* bixbyite In2O3 (Ia-3), Zn–Ge defect pair (Zn_{In}–Ge_{In}), charge +1, spin 1/2, on the In site with 6 O at a mean 2.18 Å and the In site with 6 O at a mean 2.19 Å, about C1 symmetry, nucleus: Zn with 5 O at 2.04 to 2.19 Å, part of the defect, 2.19 Å from the atom with the most spin: PBEsol on HSE06 geometries (remark: a lower, rearranged state exists) CQ(⁶⁷Zn) -10.3 MHz, Voronoi spin population of the atom 0.046 electrons
* unterminated diamond(001) surface in its 2×1 reconstruction, neutral Sn atom on C's site, in-plane supercell area 1.01 nm²: r2SCAN+rVV10 (remark: this method missed its lab check; includes a rearrangement of the surface; its electronic state is in doubt; other bonds change too) energy of the atom in the second layer relative to the ninth layer -9.95 eV
* bilayer WSSe with the S–S interface (Se–W–S/S–W–Se) and AbA BcB stacking, under +2% biaxial strain, stacking listed bottom to top, anions in uppercase: rev-vdW-DF2 with spin-orbit coupling (remark: not checked against measurements) VB edge position at Γ relative to E_vac on the upper side -4.685 eV, layer 1 contribution to the VBM (layers counted from the bottom) 46 %, layer 2 contribution to the VBM (layers counted from the bottom) 54 %, E_CBM(K) − E_vac (top side) -3.983 eV, layer 1 contribution to the CBM (layers counted from the bottom) 99 %, layer 2 contribution to the CBM (layers counted from the bottom) 1 %
* anatase-structured TiO2–HfO2 ordered as a (001) superlattice, 2/1 cation monolayers per period, unstressed, C2/c phase, axes as in the undistorted anatase cell, a ≤ b: PBEsol (remark: the same calculation in PBEsol on the r2SCAN+rVV10 structure missed its lab check) optical relative permittivity parallel to a 5.66, high-frequency relative permittivity ε∞ in the b direction 5.66, ε^∞_cc 5.24
* gaseous RhCl(PF3)2, name: chlorobis(trifluorophosphine)rhodium: binary-encounter-Bethe (BEB) theory on G0W0 levels//ωB97X-D3(BJ) (remark: not checked against measurements) electron-impact ionization rate constant (Maxwellian EEDF, Te = 2 eV) 4.7e-16 m³/s, electron-impact ionization rate constant (Maxwellian EEDF, Te = 3 eV) 3.7e-15 m³/s, electron-impact ionization rate constant (Maxwellian EEDF, Te = 5 eV) 2.3e-14 m³/s, electron-impact ionization rate constant (Maxwellian EEDF, Te = 10 eV) 1.3e-13 m³/s
* H-saturated Si(100)-2×1 (two H per dimer, one on each Si), band of the rock of BH2 bonded to B (mixed with the wag of H bonded to two B; one mode per cell) at the reacting site after the step Si-H* + B2H6 → Si-B2H5* + H2, 1.2 nm² per periodic cell: rev-vdW-DF2 (remark: not checked against measurements; the product may have lower forms) IIR per cell (E ⊥ surface) 0.2 km/mol
* the reaction CH3CH2OH* → CH3CH2O* + H* on Ir(111) precovered with 2.5 Me-amd per nm², 1.61 nm² cell, Me-amd: N,N'-dimethylacetamidinate: RPBE//rev-vdW-DF2 activation energy (Ea) relative to the adsorbed reactant state 0.88 eV, reverse barrier referenced to the products adsorbed separately 0.38 eV
* cubic Y2O3 (Ia-3), Zr at the Y position (Zr_{Y}), on Y bonded to 6 O at 2.28 Å on average, magnetization 0 μB per cell at charge +1 and 1 μB per cell at charge 0, not the lowest-energy form at charge +1: HSE06 (remark: such energies were too low in their lab check) vertical photoionization energy for electron emission from charge state 0 1.84 eV